Computed values

- non-crystalline InGaZnO₄, O atom (bonded to 3 In; 3.08 Å from the defect) at an O vacancy (charge 0; the missing O was bonded to 3 In and 1 Zn; nearest metals In at 1.3 Å, In at 2.1 Å, Zn at 2.2 Å, In at 2.9 Å and Ga at 3.0 Å): r2SCAN (remark: not checked against measurements; a learned potential made the glass; with the core hole its sign may differ) initial-state chemical shift of the O 1s binding energy from its mean in the defect-free film -0.01 eV, change in the atom's initial-state O 1s binding energy on introducing the defect 0.10 eV